[r2SCAN+U] Li₃MgNi₃O₈ (space group P1): electron mass (at 4° from a) = 1.4 m_e, electron mass (at 3° from the normal to the ab plane) = 2.0 m_e, electron mass (at 5° from the normal to the ac plane) = 3.7 m_e
[r2SCAN] H₇Mg₂Na₃ (space group I4/mmm): electron mass (in the ab plane) = 0.40 m_e, electron mass (along c) = 39 m_e
[r2SCAN+rVV10] Rb₅Se₃ (space group I4/m): electron mass (along c) = 0.19 m_e
[r2SCAN] EuIr₂P₂ (space group P3₂21): electron mass (in the ab plane) = 1.6 m_e, electron mass (along c) = 0.63 m_e
[r2SCAN+U] CoCr₂GeO₆ (space group R3): electron mass (in the ab plane) = 1.9 m_e, electron mass (along c) = 3.0 m_e
[r2SCAN+U] Al₂FeO₈Te (space group Cmmm): electron mass (along c) = 2.8 m_e, electron mass (along b) = 4.3 m_e, electron mass (along a) = 9.3 m_e
[r2SCAN] AgF₆Ge (space group P1̄): electron mass (along a) = 28 m_e
[r2SCAN+rVV10] AuGdSe₃Sr (space group Cmcm): electron mass (along a) = 0.36 m_e, electron mass (along b) = 1.0 m_e, electron mass (along c) = 3.8 m_e
[r2SCAN+rVV10] BeHfRb₂Se₄ (space group Fddd): electron mass (along a) = 0.82 m_e, electron mass (along b) = 1.0 m_e, electron mass (along c) = 2.1 m_e
[r2SCAN] CuF₈NaPd₂ (space group P1̄): electron mass (along [101]) = 6.5 m_e, electron mass (at 15° from b) = 26 m_e
[r2SCAN+rVV10] Bi3ScS6 (space group P21/m): electron mass (at 11° from c) = 0.47 m_e, electron mass (along b) = 0.61 m_e, electron mass (at 11° from the normal to the bc plane) = 0.76 m_e
[r2SCAN] gadolinium zirconate (space group P2₁/c): electron mass (at 19° from a) = 3.1 m_e, electron mass (along b) = 5.9 m_e, electron mass (at 19° from the normal to the ab plane) = 11 m_e
[r2SCAN+rVV10] Ag₃F₈Sb (space group C222): electron mass (along b) = 0.64 m_e, electron mass (along c) = 0.71 m_e, electron mass (along a) = 0.80 m_e
[r2SCAN+rVV10] CHF₂KO₄S₂ (space group P2₁/c): electron mass (along b) = 6.1 m_e, electron mass (normal to the bc plane) = 7.9 m_e, electron mass (along c) = 16 m_e
[r2SCAN+rVV10] C₁₂H₁₅NO₄ (space group P1̄): electron mass (at 3° from c) = 8.8 m_e, electron mass (at 5° from a) = 27 m_e
[r2SCAN] Na3SiO3(OH)·H2O (space group P21/c): electron mass (at 3° from [10−1]) = 0.47 m_e, electron mass (across that direction) = 0.49 m_e